DFT results

The (111) surface of Cs2SeBr6 (Fm-3m) (6.2 Å film) was studied in HSE06@PBE, where its conduction band minimum below the vacuum level equals 3.79 eV.

A neutral Te-on-Hg antisite in HgZn2SeTe2 (P3m1) (24-atom cell) was studied in DFT-PBE, where its cell spin magnetic moment equals 1.972 Bohr magnetons and its maximum local spin moment equals 0.451 Bohr magnetons.

Within DFT-PBEsol, the V_Y^0 defect (next to 6 Mg and 6 Y) in Y2Mg (R32) (in the yttrium-rich limit, using a cell of 24 atoms) is found to have an E_form of 1.40 eV.

Within DFT-PBEsol, the V_Li^0 defect in stage-1 LiC6 (supercell of 42 atoms) (remark: doubtful) is found to have a DOS within ~0.4 eV of EF of 0.163 states/eV per atom.